Simulation summary

1. wurtzite-derived Mg$_{2}$SbN$_{3}$, ion: Mg, by: vacancy, directions: 1: a learned potential (on structures that it relaxed and DFT didn't) migration barrier for Mg by vacancies along the easiest path, by a learned potential 1.01 eV